Simulation summary

## Mg7FeSi4O16 (P-1)
r2SCAN+U results
shortest Si–O distance: 1.62 angstrom
shortest Mg–O distance: 2.04 angstrom
shortest Fe–O distance: 2.12 angstrom

## LiNd4AuO8 (Cmmm)
r2SCAN results
shortest Au–O distance: 2.00 angstrom
shortest Li–O distance: 2.01 angstrom
shortest Nd–O distance: 2.35 angstrom

## Rb2TlTiCl6 (Pmmn)
r2SCAN+U+rVV10 results
V/N: 31.9 Å³ per atom

## LaNi2Si (R-3m)
r2SCAN results
elastic shear modulus: 28.4 GPa
Young's modulus: 78.4 GPa
Poisson's ratio (μ): 0.38
crystallographic density D_x: 6.80 g cm⁻³
inverse volume compressibility: 108 GPa
Ranganathan–Ostoja-Starzewski anisotropy index: 7.3

## Nb3Mn2Ga3 (Immm)
r2SCAN results
shortest Mn–Ga distance: 2.70 angstrom
shortest Nb–Ga distance: 2.78 angstrom
shortest Nb–Mn distance: 2.78 angstrom

## InHfS2 (R3m)
r2SCAN results
modulus of the hafnium nuclear quadrupole coupling e²Qq/h: 423 MHz
highest-frequency Hf NQR line: 90.7 MHz

## RbNa2(CO3)2 (C2/m)
r2SCAN results
heat of formation: -1.67 eV per atom

## Nb6AlSb (Pm-3)
r2SCAN results
Nb 4d PDOS per atom integrated over occupied states: 4.3
DOS-weighted average of E − E_F over occupied Nb 4d states: -1.80 eV
Al 3p PDOS per atom integrated over occupied states: 2.2
DOS-weighted average of E − E_F over occupied Al 3p states: -2.31 eV
Sb 5s PDOS per atom integrated over occupied states: 1.3
DOS-weighted average of E − E_F over occupied Sb 5s states: -10.67 eV